Simulation summary

compound  functional  remark  activation energy (Ea) relative to the adsorbed reactant state [eV]
SiCl2CH2CHCH2* → CH2CHCH2* + SiCl2* reaction on silicon-terminated MnP-type RhSi(011) (axes b < a < c)  optB88-vdW//rev-vdW-DF2  the same calculation in rev-vdW-DF2 missed its lab check  0.26